amorphous Ta85Ge10Si5 oxide
functional: r2SCAN+rVV10
remark: a learned potential made the glass
density (d): 6.921 g/cm³
Young's modulus E: 85.1 GPa
⟨CN_cation⟩: 5.42
average distance between bonded atoms: 1.925 Å
formation energy E<sub>f</sub>: -2.89 eV/atom

amorphous Hf51Zr29Y12Ti8 oxide
functional: r2SCAN+rVV10
remark: a learned potential made the glass
density (d): 7.401 g/cm³
Young's modulus E: 136 GPa
⟨CN_cation⟩: 6.40
average distance between bonded atoms: 2.129 Å
formation energy E<sub>f</sub>: -3.69 eV/atom

non-crystalline Si<sub>0.63</sub>Ca<sub>0.37</sub>O<sub>0.62</sub>N<sub>0.67</sub>
functional: r2SCAN+rVV10
remark: a learned potential made the glass
density (d): 2.924 g/cm³
Young's modulus E: 125 GPa
⟨CN_cation⟩: 4.79
average distance between bonded atoms: 2.062 Å
formation energy E<sub>f</sub>: -2.16 eV/atom

amorphous Ge22Se42S27Te9
functional: r2SCAN with HSE06's shift
remark: a learned potential made the glass; this method failed a lab check: Tauc gap, between like materials
calculated Tauc gap energy E<sub>T</sub>: 1.68 eV

non-crystalline In<sub>2</sub>O<sub>3</sub>-doped SnO<sub>2</sub> (17 mol% In<sub>2</sub>O<sub>3</sub>)
functional: DFT-r2SCAN
remark: a learned potential made the glass
dielectric constant κ (static): 15.9

non-crystalline TiO<sub>2</sub>-ZrO<sub>2</sub> (molar ratio 76:24)
functional: r2SCAN with HSE06's shift
remark: a learned potential made the glass
calculated Tauc gap energy E<sub>T</sub>: 4.06 eV
refractive index at 633 nm: 2.376

amorphous Ga39Sn39In22 oxide
functional: r2SCAN with HSE06's shift
remark: a learned potential made the glass
refractive index at 633 nm: 2.028

non-crystalline In<sub>2</sub>O<sub>3</sub>-SnO<sub>2</sub>-MgO (molar ratio 33.3:38.7:28)
functional: DFT-r2SCAN
remark: a learned potential made the glass
dielectric constant κ (static): 15.5